## (101) surface of α-cristobalite SiO₂ with a single-silanol density of 4.9 nm⁻², Cl atom (in Cl3HHfLaO2; bonded to Hf; one of 2 alike) of the adsorbed product of the step La-O-H* + HfCl4 → La-O-HfCl3* + HCl (earlier: LaCp3 binds at O-H and loses Cp as CpH, then H2O replaces the grafted group's Cp with OH, releasing CpH (twice)), surface coverage 0.61 nm⁻²
HSE06 ΔSCF on r²SCAN+rVV10 geometries results
remark: its lab check passed, but had no case like this; the product may have lower forms
Cl 2p3/2 binding energy (referenced to the vacuum level of the adsorbate-free surface, calibrated to one measured line): 204.57 eV

## amorphous HfO₂ bearing 6.7 OH groups per square nanometer, Cl atom (bonded to Zr, and to Hf of the surface; Cl-Zr 2.66 Å, Cl-surface Hf 2.68 Å) of intact adsorbed ZrCl4, surface coverage 0.84 nm⁻²
PBEsol ΔSCF on r²SCAN+rVV10 geometries results
remark: its lab check passed, but had no case like this; one small patch, and a learned potential made the glass; a bond of the surface opens
Cl 2p3/2 binding energy (referenced to the vacuum level of the adsorbate-free surface, calibrated to one measured line): 203.05 eV

## bare Ru(0001), Cl atom (in Cl4W; bonded to W) of the adsorbed product of the step WCl5 → WCl4* + Cl*, coverage 0.99 per nm²
RPBE ΔSCF on r²SCAN+rVV10 geometries results
remark: its lab check passed, but had no case like this; the product may have lower forms
Cl 2p3/2 core-level binding energy relative to E_F (calibrated against one experimental peak): 198.20 eV

## pristine Mo(110), Cl atom (bonded to Si, and to Mo of the surface; one of 4 alike) of intact adsorbed Si2Cl6, surface coverage 0.89 nm⁻²
r²SCAN ΔSCF on r²SCAN+rVV10 geometries results
remark: its lab check passed, but had no case like this; at best metastable, as a reacted form is lower
Cl 2p3/2 core-level binding energy relative to E_F (calibrated against one experimental peak): 200.62 eV

## amorphous InGaZnO₄ bearing 6.9 OH groups per square nanometer, Cl atom (bonded to Al; accepting an H bond from O; one of 2 alike) of intact adsorbed AlCl3, surface coverage 0.86 nm⁻²
HSE06 ΔSCF on r²SCAN+rVV10 geometries results
remark: its lab check passed, but had no case like this; one small patch, and a learned potential made the glass; the surface is metastable, as it has a lower form; a bond of the surface opens
Cl 2p3/2 binding energy (referenced to the vacuum level of the adsorbate-free surface, calibrated to one measured line): 203.92 eV